| compound | space group | method | result |
|---|---|---|---|
| TiV(BO3)2 | R-3 | r²SCAN+U | density 3.89 g/cm³ |
| Lu₂Th₂O₇ | Fd3̄m, No. 227 | r²SCAN | magnetic moment 0.00 μB/atom |
| K₄ZnAs₂ | R3̄m, No. 166 | GGA-PBE | magnetic moment 0.00 μB/atom |
| Bi₂TeO₆ | P2₁/c, No. 14 | GGA-PBEsol | formation energy -1.22 eV/atom |